{"compound": "fluorite-type PtAl2", "space_group": "Fm-3m", "system": "(111) surface, 10.2 Å film", "expt.": "bulk PtAl2 (Fm-3m): band gap 0 eV (a metal, no gap)", "method": "PBEsol+SOC", "theoretical band gap [eV]": 0.0}
{"compound": "(11-20) trigonal ordered CdSe0.5Te0.5 surface", "space_group": "P3m1, #156", "system": "4.5 Å film", "method": "optB88-vdW", "electron affinity [eV]": 3.7}
{"compound": "tetragonal Al3PAs2", "space_group": "I-4m2, #119", "method": "SevenNet-0 (machine-learned potential)", "shear modulus (Hill average) [GPa]": 35.36, "Young's modulus (Hill average) [GPa]": 91.95, "elastic constant C11 [GPa]": 130.0, "elastic constant C12 [GPa]": 40.40, "elastic constant C13 [GPa]": 60.10, "elastic constant C33 [GPa]": 109.3}
{"compound": "rhombohedral GeTiO3", "space_group": "R-3, #148", "method": "PBEsol", "highest zone-centre vibration of the computed cell [cm⁻¹]": 675.6}